With LDA, we obtain for orthorhombic NbReS₈W₂ [Pmm2, no. 25] a density of states within about 0.4 eV of the Fermi energy of 0.349 states/eV per atom.